DFT results

When PbP<sub>2</sub>O<sub>6</sub> in C2/m is calculated with evGW0@r2SCAN, the theoretical E<sub>g</sub> (direct) is 6.909 eV.
We ran r²SCAN on CrB-type YGe (+0.8% biaxial strain parallel to (001)) and found that its volume is 23.0 Å^3/atom.
When ε-Fe2N-type V<sub>2</sub>C is calculated with AM05, the N(E) within ~0.2 eV of E<sub>F</sub> is 0.535 states/eV per atom.
We ran r²SCAN on ScSeO<sub>3</sub>Cl in P2<sub>1</sub>/m and found that its static ε<sub>r</sub> is 10.1.
We ran CAM-B3LYP+SOC on Ga<sub>5</sub>AlAs<sub>4</sub>Sb<sub>2</sub> in P3m1 and found that its theoretical band gap is 2.52 eV.
When LiBaSF in P4/nmm is calculated with HLE16 (remark: doubtful), the directionally averaged hole effective mass (harmonic mean) is 1.670 m_e.
When TiSn in P6/mmm is calculated with GGA-PBEsol, the theoretical band gap is 0.00 eV.
When Co<sub>4</sub>NiPd<sub>3</sub>Si<sub>4</sub> in I-42m is calculated with r²SCAN, the net magnetic moment μ is 0.40 μB/atom.
When AlGaSe<sub>5</sub> in I-4 is calculated with r²SCAN, the volume is 25.3 Å^3/atom.
When Ag<sub>2</sub>SrCdCl<sub>6</sub> in R3 is calculated with MS1 (remark: doubtful), the directionally averaged hole effective mass (harmonic mean) is 2.349 m_e.
We ran PET-OMat-S (machine-learned potential) on BaSr<sub>3</sub>SbBr<sub>5</sub> in Imm2 (-2.4% biaxial strain parallel to (010)) and found that its volume is 37.4 Å^3/atom.
We ran vdW-DF-cx on ordered Ta<sub>3</sub>Te<sub>0.5</sub>S<sub>1.5</sub> in Amm2 and found that its N(E) within ~0.4 eV of E<sub>F</sub> is 0.559 states/eV per atom.